Simulation summary

Al3 Ni4 W1 (No. 139) was studied in PBEsol, where its compression modulus equals 188 GPa.
Within HSE06, ZrAgGa5 (P4/mmm) is found to have an average DOS within approximately ±0.2 eV of the Fermi level of 0.262 states/eV per atom.
N2 Si1 (No. 205) was studied in DD-r2SCANH, where its theoretical band gap E_g equals 7.30 eV.
Within HSEsol, Al1 Cu1 Sc4 Te8 (No. 111) is found to have a minimum optical phonon frequency ω_min at the Γ point (imaginary modes negative) of 12.62 cm-1.
Au1 Sb1 Sn2 (No. 12) was studied in HISS, where its average DOS within approximately ±0.4 eV of the Fermi level equals 0.357 states/eV per atom.
Cu6AuAl (P-6m2) was studied in LDA (remark: doubtful), where its average DOS within approximately ±0.2 eV of the Fermi level equals 0.248 states/eV per atom.
Within PBEsol, Nb5Cu (Cmmm) is found to have a compression modulus of 181 GPa.
Zn2Si2PSb3 (C2) was studied in PBEsol0+SOC, where its minimum optical phonon frequency ω_min at the Γ point (imaginary modes negative) equals 67.37 cm-1.
Within r²SCAN, Ir3Ni2 (C2/m) is found to have a mean atomic volume of 12.8 Å³/atom.
ordered Ba0.5Ca0.5Mg (No. 123) was studied in PBEsol, where its minimum optical phonon frequency ω_min at the Γ point (imaginary modes negative) equals 25.51 cm-1.
Sr2ScNbO6 (R-3) was studied in PBEsol, where its minimum optical phonon frequency ω_min at the Γ point (imaginary modes negative) equals -39.61 cm-1, its orientationally averaged electronic relative permittivity ε_r,∞ equals 4.975, its zero-frequency electronic refractive index (directional average) equals 2.231 and its linear birefringence (e-ray index minus o-ray index) equals -0.021.
Within r2SCAN+D3(BJ), F (P63/m) (at 2 GPa) is found to have a mean atomic volume of 13.3 Å³/atom.
Within PBEsol, Cd1 Pb2 Se4 Sn1 (No. 10) is found to have a Hill shear modulus of 25.17 GPa, an E_VRH of 65.87 GPa, a ν_VRH of 0.308, a polycrystalline longitudinal elastic wave velocity v_l of 3.459 km/s, a polycrystalline shear wave velocity of 1.821 km/s and a Θ_D (elastic) of 203.9 K.
Cu7 Ir1 (No. 225) was studied in r²SCAN, where its E_form equals 0.03 eV atom⁻¹.
Cu1 Hf2 Sn1 (No. 123) was studied in SevenNet-l3i5 (machine-learned potential), where its compression modulus equals 111 GPa.
Ba1 Ca1 Ge4 Ni2 Ru2 (No. 21) was studied in MACE-MPA-0 (machine-learned potential), where its compression modulus equals 66 GPa.